## amorphous SiO2 of low density, one Cl2 molecule, at one cell's bottleneck, in a ring of 9 Si and 9 O atoms, centred 2.3 Å from the nearest atom of the undisturbed glass, closest contact Cl to O 2.68 Å
r2SCAN on r2SCAN+rVV10 geometries results
remark: not checked against measurements; the glass is a bond-switching model
overall permeation barrier along the optimal minimum-energy path (MEP) through the glass, referenced to the isolated gas species: 1.21 eV
migration energy Em (deepest site to the peak of the lowest-barrier path across the glass): 1.36 eV

## TiSi (space group Pnma, #62), randomly distributed Si_Ti substitutional defects, 3.1 per 100 lattice sites, or 6% of the Ti sites
DFT-PBEsol results
typical nearest-neighbour Ti–Ti separation: 3.16 angstrom
typical interatomic distance from titanium to the closest silicon atom: 2.54 angstrom
typical nearest-neighbour Si–Si separation: 2.39 angstrom

## diamond cubic Si, interstitial F atom paired with substitutional B (F_i–B_Si), charge 0, atom: F with 2 Si at 1.74 to 1.77 Å, part of the defect
r2SCAN ΔSCF results
remark: such values missed their lab check, which had only other elements; one k-point can split like atoms by about 0.3 eV
F 1s XPS chemical shift vs. interstitial F (q = +1): -0.39 eV
initial-state component of the F 1s XPS chemical shift, referenced to the fluorine interstitial in the +1 charge state: -0.42 eV
final-state screening term in ΔEB(F 1s) relative to F_i(q = +1): 0.03 eV

## near-interfacial V_O in an amorphous Al2O3/SiO2 bilayer, both layers amorphous, 4.4 Å into the amorphous Al2O3 from interface 1, at a site bonded to 3 Al
DFT-r2SCAN results
remark: one site in one model; includes a wider rearrangement of the stack; the same calculation in HSE06 missed its lab check
effective correlation energy U for defect charge q = 0: 1.85 eV

## Ge(111), with one H on each top Ge atom, etch step (*Ge)3GeH + NH3(g) → (*Ge)2GeH(NH2) + *GeH (NH3 breaking the Ge-Ge back bond), 1.25 nm² cell
transition-state theory on rev-vdW-DF2//r2SCAN+rVV10 results
remark: r2SCAN+rVV10 missed its lab check on barriers
decadic logarithm of the barrier-crossing frequency per vacant site in s⁻¹ from the gas at 1 Torr and 25 °C: -28.2
decadic logarithm of the barrier-crossing frequency per vacant site in s⁻¹ from the gas at 1 Torr and 250 °C: -15.0
decadic logarithm of the barrier-crossing frequency per vacant site in s⁻¹ from the gas at 1 Torr and 600 °C: -7.8
decadic logarithm of the barrier-crossing rate constant in s⁻¹ from the adsorbed state at 25 °C: -21.8

## 3C-SiC (F-43m) with Bi on 3.12% of the C sites (1.5×10²¹ cm⁻³), periodic array of neutral dopants, at the undoped r2SCAN lattice, no spin-orbit coupling
TASK on r2SCAN geometries results
remark: the same calculation in HSE06 missed its lab check
optical mass m_opt of the unperturbed host bands filled to the same electron concentration: 0.348 m₀
unscreened intraband plasma energy ħω_p of the dopant-free host with the Fermi level rigidly shifted to the same electron density: 2.45 eV

## Ru_1 on Co(10-10)
transition-state theory on r2SCAN+rVV10 with RPBE's prefactor results
remark: this method missed its lab check on barriers; the prefactor is assumed, and may be tenfold off
exchange frequency per pathway with a surface atom at 25 °C: 0.00012 s⁻¹
exchange frequency per pathway with a surface atom at 100 °C: 0.23 s⁻¹
exchange frequency per pathway with a surface atom at 250 °C: 1300 s⁻¹
exchange frequency per pathway with a surface atom at 400 °C: 150000 s⁻¹

## gaseous Si(nBu)F3, name: butyltrifluorosilane
PBE0-D3(BJ)//ωB97X-D3(BJ) results
remark: this method's mean absolute error is over its lab check's limit; the ion is at best metastable; a dipole-bound anion wouldn't show in this basis
adiabatic electron affinity: -0.82 eV